DFT results

compound; case; method; remark; isotropic component of the ¹⁷⁷Hf hyperfine tensor [MHz]; ¹⁷⁷Hf anisotropic hyperfine parameter b (A∥ = a + 2b) [MHz]
monoclinic hafnium oxide; pair made of W at the Hf position and interstitial H (W_{Hf}–H_{i}), charge 0, spin 1/2, about C1 symmetry, nucleus: Hf with 7 O at 2.06 to 2.25 Å, 3.5 Å from the atom with the most spin; HSE; "hardly checked against measurements for such a metal; the isotropic part lacks core polarization"; 8.66; -0.25